Simulation summary

Task: estimate the rSCAN result for a neutral N vacancy (next to 1 Al and 3 Ga) in GaAlN2 (P3m1) (32-atom cell) (remark: doubtful).
Answer: net spin magnetic moment per cell 0.125 Bohr magnetons and largest on-site spin moment 0.018 Bohr magnetons

Task: estimate the PBEsol result for In substituting for Sn (6-fold site) in Sn3Ge2SiN8 (C2/m) (1/6 substitution) (remark: doubtful).
Answer: net spin magnetic moment per cell 0.120 Bohr magnetons and largest on-site spin moment 0.018 Bohr magnetons